We ran HSE06 + SOC on the junction between Al0.375Ga0.625As0.4375P0.5625 and In0.1875Al0.8125As0.875P0.125 (substrate: GaAs(001)) and found that its electron barrier from the first layer into the second is -0.013 eV, its hole barrier from the first layer into the second is 0.066 eV, its calculated first layer's gap is 1.834 eV and its calculated second layer's gap is 1.887 eV.